{"formula": "Si-doped InGaZnO4 (R3m, 25% of Zn sites substituted, 3.1×10²¹ cm⁻³)", "case": "host crystal with unmixed Ga and Zn layers at its undoped r2SCAN lattice constants, regularly spaced neutral dopants, without spin-orbit effects", "xc": "HSE06 on r2SCAN geometries", "remark": "not checked against measurements", "dopant scattering potential for electrons (rms matrix element times cell volume, between states 1.12 Å⁻¹ apart and 2.69 eV from the band edge) [eV Å³]": 19}
{"formula": "product complex (PC) for the ligand exchange Ti(CH3)Cl3(g) + BH3(g) → TiHCl3(g) + BH2CH3(g)", "case": "in the singlet electronic state", "xc": "PBE0-D3(BJ)//ωB97X-D3(BJ)", "remark": "not checked against measurements", "enthalpy at 298 K relative to the separated reactants [kJ/mol]": -182.4}
{"formula": "Rh(C2H5)F5(a) → RhF5(a) + C2H5(a) on the rhodium (111) surface", "xc": "harmonic transition-state theory on optB88-vdW//rev-vdW-DF2", "remark": "the same calculation in rev-vdW-DF2 missed its lab check on barriers; a much lower path may exist", "log10 of the forward rate constant in s⁻¹ (200 °C)": -1.5, "log10 of the forward rate constant in s⁻¹ (300 °C)": 0.9, "log10 of the forward rate constant in s⁻¹ (400 °C)": 2.6, "log10 of the backward rate constant in s⁻¹ (300 °C, per site at unit coverages)": -2.3}
{"formula": "gaseous Hf(EtCp)(NMe2)", "case": "name: (dimethylamido)(ethylcyclopentadienyl)hafnium", "xc": "ωB97M-V//ωB97X-D3(BJ)", "remark": "spin-contaminated", "Hf 6s share of the orbital emptied by vertical ionization [%]": 49, "Hf 5d share of the orbital emptied by vertical ionization [%]": 44, "root-mean-square radius of the orbital emptied by vertical ionization [Å]": 1.9}
{"formula": "PH adsorbed on Ni/Si-terminated NiSi(010) (axes b < a < c)", "xc": "rev-vdW-DF2", "remark": "this method missed its lab check", "formation energy (against PH3(g) and H2(g)) [eV]": -1.41}
{"formula": "fifth transition state in the aqueous cleavage of the Si-N bond of Si(NH2)2F-NHSiH3 (a cluster model of silicon nitride) by H3PO4", "case": "3 further explicit waters, etchant at 1 mol/L, associative path; at this point: Si-N breaks", "xc": "B3LYP-D4/C-PCM", "Si-N distance (bond to the leaving group) [Å]": 3.173, "magnitude of the imaginary frequency [cm-1]": 42}
{"formula": "atomic Cl adsorbed on GaN(0001), with three Cl for every four top Ga atoms", "case": "surface coverage 0.95 /nm²", "xc": "r2SCAN+rVV10", "remark": "the slab has an unscreened polarization field; at best metastable, as a reacted form is lower in r2SCAN+rVV10", "deformation energy of the surface [eV]": 1.13, "interaction energy of the deformed adsorbate and surface [eV]": -2.15, "nonlocal dispersion term of the adsorption energy [eV]": -0.18, "zero-point energy change on adsorption [eV]": 0.04, "highest harmonic wavenumber of the adsorbate [cm-1]": 321}
{"formula": "OH-terminated α-cristobalite SiO2(101) bearing 4.9 single Si–OH groups per square nanometer", "case": "surface Si atom (bonded to 3 O, and to F of the adsorbate; 1.8 Å below the adsorbate-free surface's top heavy atom) beside reacted ClF3 (split into ClF2HO (with OH from the slab, with no bond to the surface) and F (on Si)), at a coverage of 0.61/nm²", "xc": "PBEsol ΔSCF on r2SCAN+rVV10 geometries", "remark": "its lab check passed, but had no case like this; other products may be lower", "core-level Si 2p3/2 binding energy (from the vacuum level of the adsorbate-free surface, calibrated to one measured line) [eV]": 108.83, "core-level Si 2p3/2 binding-energy shift (relative to the substrate's own line) [eV]": 0.43}
{"formula": "gaseous Mo(CH2CHCH2)Cp(CO)", "xc": "ωB97X-D3(BJ)", "dipole moment [D]": 2.47}
{"formula": "t-Hf0.5Zr0.5O2 (101) slab in vacuum (P42/nmc, 5 cation layers)", "case": "indexing cell: 3.6 × 3.6 × 5.2 Å, cation order: alternating Hf/Zr planes, surface cell: 1×2, adsorbates: none", "xc": "one-shot HSE06 on r2SCAN+rVV10 orbitals and geometries", "remark": "not checked against measurements", "surface energy (mean of both faces) [J/m²]": 1.14, "energy relative to the bulk monoclinic (P21/c) phase [meV per cation]": 447.2, "energy of the crystal that it was cut from relative to the bulk monoclinic (P21/c) phase [meV per cation]": 125.9}
{"formula": "initially bare Ni(110), after adsorbing 17.7 H per nm²", "case": "0.68 nm² cell", "xc": "r2SCAN+rVV10", "remark": "from a provisional projection; its electronic state is in doubt", "mean ICOHP of the intact back bonds to Ni before the modification (surface Ni bonded to 1 H of the added atoms) [eV]": -1.05, "mean ICOHP of the intact back bonds to Ni after the modification (surface Ni bonded to 1 H of the added atoms) [eV]": -0.98}
{"formula": "gaseous Mo(C4H6)(CO)4", "case": "name: (butadiene)tetracarbonylmolybdenum", "xc": "r2SCAN-D4//ωB97X-D3(BJ)", "remark": "not checked against measurements", "vertical ionization energy [eV]": 7.78, "adiabatic ionization energy [eV]": 7.62, "vertical electron affinity [eV]": 0.70, "adiabatic electron affinity (the anion is rearranged) [eV]": 1.23, "anion vertical detachment energy (the anion is rearranged) [eV]": 2.05}
{"formula": "amorphous 1:1:4 indium-gallium-zinc oxide", "case": "In atom (bonded to 5 O; 2.83 Å from the defect) at interstitial H (charge +1; as a hydroxyl; nearest metals Ga at 2.5 Å, Zn at 2.5 Å, Zn at 2.6 Å, Zn at 2.7 Å and In at 2.8 Å)", "xc": "r²SCAN", "remark": "not checked against measurements; a learned potential made the glass; without the cell's charged background, about 0.2 eV higher per unit of positive charge; with the core hole its sign may differ", "initial-state In 1s binding-energy shift (relative to its element's mean in the defect-free film) [eV]": -0.34, "initial-state In 1s binding-energy shift (relative to the same atom without the defect) [eV]": 0.03}
{"formula": "rhodium interstitial in amorphous Ta39Al14N47", "case": "largest interstitial voids as initial sites, relaxed, arithmetic mean over sites", "xc": "r²SCAN", "remark": "a learned potential made the glass", "Bader charge of Rh (at the easiest hop's saddle) [e]": -0.99, "Bader volume of Rh (at the easiest hop's saddle) [Å³]": 20.3, "magnetic moment of Rh (at the easiest hop's saddle) [μB]": 0.0, "distance from Rh to its nearest atom (at the easiest hop's saddle) [Å]": 2.27}
{"formula": "gaseous NiCl2(py)", "case": "name: dichloro(pyridine)nickel", "xc": "ωB97X-D3(BJ)", "Hirshfeld charge on the Ni atom [e]": 0.34, "Hirshfeld charge on each Cl atom [e]": -0.30, "Hirshfeld charge on the pyridine ligand [e]": 0.27, "Hirshfeld spin population on the Ni atom": 1.70, "Hirshfeld spin population on each Cl atom": 0.11, "Hirshfeld spin population on the pyridine ligand": 0.07}
{"formula": "fluorinated β-Ga2O3(010), with 2.9 terminal F and 8.7 bridging F per nm²", "case": "etch step *GaF3 + HCl(g) → *GaF3-Cl + H (on 1 O) (HCl splitting its H-Cl bond), cell area 1.37 nm²", "xc": "r2SCAN+rVV10", "remark": "not checked against measurements; other bonds change too; the product isn't quite the equation's; the surface is metastable, as it has a lower form", "reaction energy (from the separated reactants to the product) [eV]": -0.99}
{"formula": "wurtzite GaN with Ca on 16.7% of the cation sites and Ti on 16.7% of the cation sites", "case": "stress-free, one quasi-random Ga32Ca8Ti8N48 cell", "xc": "GGA-PBEsol", "remark": "not checked against measurements", "static permittivity perpendicular to c (at fixed strain)": 12.42, "static permittivity along c (at fixed strain)": 14.77}
{"formula": "La,Gd-codoped m-ZrO2 (P21/c), 6.25% La and 6.25% Gd per cation site, compensating V_O on 3.12% of O sites", "case": "σ = 0, single SQS configuration, Zr28La2Gd2O62", "xc": "r2SCAN+rVV10", "monoclinic angle [degrees]": 97.7, "volume per cation site [Å³]": 35.94}
{"formula": "pristine W(110)", "case": "reaction MoCp2H2 → MoH(C5H5)2* + H* (MoCp2H2 = bis(cyclopentadienyl)dihydridomolybdenum) at a full inhibitor layer of bis(dimethylamino)dimethylsilane (bound by SiMe2(NMe2)2 → SiC4H12N* + C2H6N*; 1.3 per nm²), less one molecule per cell,, surface cell area 1.48 nm²", "xc": "rev-vdW-DF2//r2SCAN+rVV10", "remark": "not checked against measurements", "transition-state energy (relative to the separated reactants) [eV]": -3.66, "activation barrier (from the adsorbed state) [eV]": 0.41, "shift of the transition-state energy by the inhibitor (inhibited less uninhibited surface, each at its best site) [eV]": 0.81, "reaction energy (from the separated reactants to the adsorbed products) [eV]": -3.99}
{"formula": "SnO2 (P42/mnm) with a substitutional sulfur concentration of 1.7×10²¹ cm⁻³ (3.12% of the oxygen positions)", "case": "periodic array of neutral dopants, at the undoped r2SCAN lattice, site symmetry m, no spin-orbit coupling", "xc": "LAK on r2SCAN geometries", "remark": "not checked against measurements; another form is close in energy, and other methods may prefer it; the valence band edge is ill-defined", "shift on doping of the lowest level into which the valence band edge splits [eV]": -0.179, "spectral weight of the lowest level into which the valence band edge splits [%]": 66, "shift on doping of the second-lowest level into which the valence band edge splits [eV]": 0.360, "spectral weight of the second-lowest level into which the valence band edge splits [%]": 25}
{"formula": "polar orthorhombic (Pca21) Hf0.5Zr0.5O2 with Zn on 3.12% of the cation sites and compensating vacancies on 1.56% of the O sites", "case": "(001) film at -2% biaxial strain, one quasi-random Zr16Hf15ZnO63 cell", "xc": "GGA-PBEsol", "remark": "not checked against measurements", "lattice constant a [Å]": 5.131, "lattice constant b [Å]": 4.932, "lattice constant c [Å]": 5.138}
{"formula": "amorphous AlF3 model", "case": "reaction Al* + 3 F* + HBr(g) → Al vacancy + AlF2Br(g) + HF(g) at a top Al atom (originally bonded to 5 F), 1.39 nm² supercell", "xc": "rev-vdW-DF2//r2SCAN+rVV10", "remark": "r2SCAN+rVV10 missed its lab check on which materials etch; one site of one small amorphous model", "overall reaction energy per atom removed [eV]": 3.93}
{"formula": "orthorhombic HfO2", "sg": "Pca21, No. 29", "case": "Mg_{Hf}–C_{O} center, ground-state configuration in each charge state", "xc": "HSE", "remark": "the supercell may bias an open shell's anisotropy; not checked against measurements", "change in formation energy at a hydrostatic volume change of -1.5% (charge +1, Fermi level at the valence band top) [meV]": 27, "change in formation energy at a hydrostatic volume change of +1.5% (charge +1, Fermi level at the valence band top) [meV]": -42, "change in formation energy at -2% biaxial strain in the (001) plane (charge +1, Fermi level at the valence band top) [meV]": 37, "change in formation energy at +2% biaxial strain in the (001) plane (charge +1, Fermi level at the valence band top) [meV]": -129, "change in formation energy at -1% strain under uniaxial stress along [100] (charge +1, Fermi level at the valence band top) [meV]": -32, "change in formation energy at +1% strain under uniaxial stress along [100] (charge +1, Fermi level at the valence band top) [meV]": 26}
{"formula": "single gas-phase pair of neutral Ca and Sr atoms", "case": "minimum-energy electronic state among those found", "xc": "scalar-relativistic r2SCAN", "energy of the next electron configuration found above the lowest (1.5 Å apart) [eV]": 0.06, "energy of the next electron configuration found above the lowest (1.6 Å apart) [eV]": 0.19, "energy of the next electron configuration found above the lowest (1.8 Å apart) [eV]": 0.43, "energy of the next electron configuration found above the lowest (2 Å apart) [eV]": 0.66, "energy of the next electron configuration found above the lowest (2.2 Å apart) [eV]": 0.64, "energy of the next electron configuration found above the lowest (2.4 Å apart) [eV]": 0.49}